Computed values

ScAuAg [P4/mmm, no. 123] / r2SCAN / B0: 115 GPa
Cs2NaLi2Br5 [P-1, no. 2] / PET-OMat-S (machine-learned potential) / B0: 8 GPa
Fe2Co2Pd3 [R3m, no. 160] / EAM (force field) / B0: 172 GPa
Mg2Pt9Pd [P4/mmm] / PBEsol / B0: 231 GPa
RbMgIrCl6 [P312, no. 149] / PET-MAD-S 1.6 (machine-learned potential) / B0: 21 GPa
Nb4Mo [R-3m, no. 166] / PBEsol / B0: 200 GPa
SrZrIrAl [F-43m] / MACE-MPA-0 (machine-learned potential) / B0: 126 GPa
W2CrMn [Fm-3m, no. 225] / AM05 / B0: 313 GPa